First-principles data

1. gaseous ZnMe(OCH2CF3)⁺, doublet, cation of: methyl(2,2,2-trifluoroethoxo)zinc: ωB97X-D3(BJ) center-to-ligand Zn-C separation 1.919 angstrom, R_Zn–O 2.037 angstrom, C–Zn–O angle 169 °
2. gaseous [ZnMeI]2: PBE0-D3(BJ) Zn-L bond length (L bound through C) 1.941 angstrom, Zn-L bond length (L bound through I) 2.644 angstrom, partial charge on the central Zn from IAO population analysis 1.19 e, q(Zn) of the central atom from Bader analysis 0.83 e, through-space distance between the two central atoms 3.503 angstrom